Simulation summary

With optB88-vdW, we obtain for Zr5NbAu2 [P-4m2] (remark: doubtful: it includes the strain energy of another functional's geometry) an energy relative to the composition-weighted average of Nb3Au and Zr3Au in their Pm-3n forms of -7.483 meV/atom.
Calculations on tetragonal ZrNb5Au2 [P-4m2, No. 115] with revTPSS (remark: doubtful: it includes the strain energy of another functional's geometry) yield an energy relative to the composition-weighted average of Nb3Au and Zr3Au in their Pm-3n forms of -2.514 meV/atom.